DFT results

crystal	space group	case	method	remark	result
reaction Ti(N(CH3)2)3(Cp)* → Ti(N(CH3)2)2(Cp)* + N(CH3)2* on Si-terminated TiSi(210) (axes b < c < a)	-	-	harmonic transition-state theory on RPBE//rev-vdW-DF2	-	log10 of the backward rate constant in s⁻¹ (300 °C, per site at unit coverages) 2.6; log10 of the reaction probability per collision from the gas (300 °C) -20.7
alpha-Al2O3	R-3c	Sc on Al's site, charge +1, spin 1/2, about C1 symmetry, nucleus: Al with 6 O at 1.84 to 1.97 Å, 1.92 Å from the atom with the most spin	DD-PBE0 on HSE06 geometries	-	net spin on the atom (in its Voronoi cell) -0.005 electrons
hydroxylated monoclinic HfO2(-111), with 2.3 terminal OH, 2.3 bridging OH and 2.3 H2O per nm²	-	N atom (in C6H18N3Zr; bonded to 2 C and Zr; one of 2 alike) of the adsorbed product of the step O-H* + Zr(NMe2)4 → O-Zr(NMe2)3* + HNMe2, coverage 0.76 per nm²	r2SCAN on r2SCAN+rVV10 geometries	the product may have lower forms	Bader charge of N (ground state) -1.29 e; Bader charge of N (with the core hole, counting its charge) -1.21 e; adsorbate's gain of Bader electrons with the core hole (which overstates the charge transfer) 0.17; range of the initial-state N 1s shifts over the like atoms (highest less lowest) 0.33 eV
diffusion of the pair of substitutional Sn and a vacancy on Si sites along the (211) twin boundary in C11b WSi2	-	-	r²SCAN	not checked against measurements	migration barrier (along [1-20]) 2.27 eV; migration barrier (along [21-5]) 2.27 eV; migration barrier in the easiest direction minus the bulk's 1.33 eV